Computed values

Calculations on a substitutional vanadium atom in cubic C (space group #227) (neutral, 1 unpaired electron) with r2SCAN (remark: rough, as its electronic state depends on the k-points) yield a V off-centering distance d_off of 0.01 Å.